Simulation summary

| crystal | symmetry | case | functional | remark | result |
|---|---|---|---|---|---|
| silicon nitride | P63/m | brittle cleavage on a (10-10) plane containing an interstitial hydrogen layer, β-Si3N4 structure, H areal density 9.06 nm⁻² (2 per primitive 2D cell), charge-neutral cell, cleaved at an interlayer spacing of 1.24 Å, both surfaces Si-terminated | DFT (r2SCAN) | not checked against measurements | change in the rigid work of separation per H atom (from the pure crystal's) -2.60 eV; peak traction (in rigid separation) 27.9 GPa; relative change in the peak traction (from the pure crystal's) -50.6 % |
| aluminum | Fm-3m | brittle cleavage on a (111) plane containing an interstitial hydrogen layer, 3.63 H atoms/nm² (1 per 4 primitive surface cells), charge-neutral supercell, cleaved between atomic layers 2.30 Å apart | RPBE on rescaled r2SCAN geometries | not checked against measurements | change in the rigid work of separation per H atom (from the pure crystal's) -0.48 eV; peak traction (in rigid separation, estimated at r2SCAN's peak opening) 9.19 GPa; relative change in the peak traction (from the pure crystal's, estimated at r2SCAN's peak opening) -15.0 % |